Simulation summary

crystal; case; functional; remark; length of the shortest oxygen–silicon bond [Å]; d_max(O–Si) [Å]; O(surface)-Y(adsorbate) bond distance [Å]
(101) surface of α-cristobalite SiO2 with a single-silanol density of 4.9 nm⁻²; "surface O atom (bonded to 2 Si, and to Y of the adsorbate; 1.7 Å below the adsorbate-free surface's top heavy atom) beside the adsorbed product of the step Y-O-H* + HfCl4 → Y-O-HfCl3* + HCl (earlier: YCp3 binds at O-H and loses Cp as CpH, then H2O replaces the grafted group's Cp with OH, releasing CpH (twice)), areal coverage of 0.61 per square nanometer"; r2SCAN+rVV10; "one OH had gained or lost an atom beforehand, which the equation doesn't show; the product may have lower forms"; 1.64; 1.65; 2.70